transition-state theory on r²SCAN+rVV10 (no better than guessing on published processes) run on clean TiN(100) vs. a-SiO2 with 4.1 OH/nm², initial uptake of WF6 after the inhibitor aniline (100 Pa; a full layer wherever it stays), precursor at 10 Pa (remark: this method missed its lab check on sticking probabilities; first steps on ideal surfaces, not a film's selectivity; one patch of a glass that a learned potential made; the slab has a lower form; this approach missed its lab check on selectivity; uptake on TiN(100) is rough) finished: log10 of the uptake rate on TiN(100) over that on SiO2 at 250 °C = -7.2, log10 of the uptake rate on TiN(100) over that on SiO2 at 400 °C = -5.3, log10 of the uptake rate on TiN(100) over that on SiO2 at 550 °C = -4.0